Formula & Symmetry & Case & Theory & Remark & Result \\
\hline
magnesium cadmium zinc oxide (MgCd$_3$Zn$_2$O$_6$) & #8 & Mn-on-Zn substitution (site 1 of 2), 1 in every 4 substituted & HSE06 & - & calculated energy gap between occupied and unoccupied states 1.116 eV; total spin moment m$_s$ of the cell 5 μB; largest on-site spin moment 4.242 μB \\
antiperovskite La$_3$InO & - & neutral La monovacancy, supercell of 40 atoms & HSE06 & - & average DOS within approximately ±0.4 eV of the Fermi level 0.468 states/eV per atom \\
Pt2Al3 & P-3m1 & Zn substituting for Pt, 5.56% Zn & HSE12s & - & average DOS within approximately ±0.4 eV of the Fermi level 0.150 states/eV per atom \\
Hf$_3$Ga$_3$AlTl$_5$ intermetallic & #22 & - & BEEF-vdW & - & atomic volume 21.7 Å³ per atom \\
Ti$_2$FeIr intermetallic & #225 & (110) surface plane, 8.5 Å thin film & PBEsol & - & magnetization M 0.00 μB/atom \\
cobalt silicide (Co$_3$Si) & #194 & Rh-on-Co substitution, 1 in every 18 substituted & r2SCAN & - & substitution energy E$_{sub}$ -0.15 eV \\
Ti6AuGa5 & Immm & - & PBEsol & - & K$_0$ 136 GPa \\
L12 UPb$_3$ & - & neutral Pb-on-U antisite, 32-atom cell, U-rich growth conditions & BLYP & not the ground state; doubtful: it includes the strain energy of another functional's geometry & defect formation energy -0.38 eV \\
magnesium ruthenium hydride (Mg$_2$RuH$_4$) & #63 & Ir-on-Ru substitution, 1 in every 8 substituted & HSE06 & - & calculated maximum gap around the Fermi energy 1.558 eV; calculated energy gap between occupied and unoccupied states 0.000 eV \\
sodium lithium gold bromide (Na$_3$LiAu$_4$Br$_8$) & #166 & - & r2SCAN & doubtful & directionally averaged hole effective mass (harmonic mean) 1.590 mₑ \\
Zr$_6$NO & #148 & neutral N monovacancy, 32-atom host supercell, chemical potentials taken from the elemental phases & r2SCAN & - & defect formation energy 4.11 eV \\
titanium niobium aluminum carbide (TiNb$_5$Al$_2$C$_4$) & #164 & neutral Nb-on-Ti antisite, supercell of 48 atoms & PBEsol & - & average DOS within approximately ±0.4 eV of the Fermi level 0.287 states/eV per atom \\
Sc3RhNi2 & P4/mmm & - & SCAN+rVV10 & - & calculated E$_{gap}$ 0.00 eV \\
CrRh$_3$ intermetallic & #187 & - & HSE06 & - & average DOS within approximately ±0.4 eV of the Fermi level 0.713 states/eV per atom \\
Y2ScTi3Pt3 & Amm2 & - & HSE06 & - & average DOS within approximately ±0.4 eV of the Fermi level 0.600 states/eV per atom \\
Ag$_3$NO$_3$Se & #161 & P-on-Se substitution, 1 in every 4 substituted & r2SCAN & doubtful & substitution energy E$_{sub}$ -5.26 eV \\